Q: What does DFT (PBEsol) give for the band of the antisymmetric C-H stretch of CH3 bonded to C (5 modes per cell) at the reacting site after the step N-H* + Hf(NEtMe)4 → N-Hf(NEtMe)3* + HNEtMe on α-cristobalite SiO2(101) at a coverage of 4.9 NH2 nm⁻² (1.6 nm² cell) (remark: one of several forms of this termination; the product may have lower forms)?
A: The avg. bond length (stretching bonds) is 1.104 Å.

Q: What does rev-vdW-DF2 on r2SCAN+rVV10 geometries give for one N2 molecule on free-standing monolayer 1H-MoS2 with one S vacancy in the upper face (remark: r2SCAN+rVV10 missed its lab check on the few such cases measured)?
A: The adsorption energy (in its physisorption well on the upper side, negative if bound) is -0.139 eV.

Task: estimate the r2SCAN+rVV10 with PBEsol's Born charges and ε∞ result for a rutile TiO2 supercell (8 formula units) containing 1 oxygen vacancy and 2 La substituting for Ti (lowest arrangement found, (101) film clamped to the lattice of SnO2, space group P1, the ideal rutile cell's axes, single domain at 0 K and fixed strain) (remark: this method missed its lab check; the rutile cell is probably only metastable; the rutile cell is partly reconstructed; for one orientation of the dopants; undoped rutile TiO2 comes out much too soft).
Answer: relative permittivity normal to the film between −1 and +1 MV/cm 29.8, out-of-plane induced polarization at 1 MV/cm (stiffer sense) 2.54 μC/cm² and out-of-plane energy storage density at 1 MV/cm (stiffer polarity) 1.26 J/cm³

Q: What does optB88-vdW//r2SCAN+rVV10 give for the reaction F* + MoCl5 → Cl* + MoFCl4 on amorphous Si3N4 slab terminated by F (4.3 per nm²) and NH (4.3 per nm²) (1.16 nm² cell) (remark: r2SCAN+rVV10 missed its lab check on barriers; a lower path may exist; its edge-sharing tetrahedra may be unusually reactive; one patch of a glass that a learned potential made; the slab has a lower form)?
A: The activation energy from the adsorbed state is 1.38 eV and the ETS relative to the separated reactants is 0.35 eV.

Q: What does r2SCAN with spin–orbit coupling + Boltzmann transport with a constant mean free path give for klockmannite CuSe (P63/mmc) (r2SCAN structure) (remark: the same calculation in r2SCAN missed its lab check; so anisotropic that a polycrystal's value can lie far from the mean)?
A: The ordinary Hall effect (OHE) coefficient in a weak a-axis magnetic field at 295 K (negative for electrons) is 4.92 ×10⁻¹⁰ m³/C, the 295 K low-field ordinary Hall coefficient (B along c, electrons negative, holes positive) is 7.79 ×10⁻¹⁰ m³/C and the direction-averaged initial slope dρ_H/dB of the ordinary Hall resistivity at 295 K (negative if electron-like) is 5.88 ×10⁻¹⁰ m³/C.

Q: What does DD-RSH-CAM give for K in an interstitial position (K_i) in 2H-WSe2 (remark: a lower state may be missing; this method missed its lab check)?
A: The highest stable charge state is 1 e and the minimum stable charge state is 0.00 e.

Q: What does ωB97M-V//ωB97X-D3(BJ) give for the gas-phase dissociation ZrCl2(NMe2)2 → ZrCl(NMe2)2 + Cl (remark: not checked against measurements)?
A: The BDE(0 K) is 5.24 eV.

Task: estimate the RPBE//rev-vdW-DF2 result for the reaction Rh(cod)(Cp)* → Rh(cod)* + (Cp)* on Rh(111) precovered with 3.8 NH per nm² (1.57 nm² cell, cod: 1,5-cyclooctadiene) (remark: only an estimate, as no saddle converged; the reactant is unbound in this method, so this means little).
Answer: activation energy from the adsorbed reactant 1.13 eV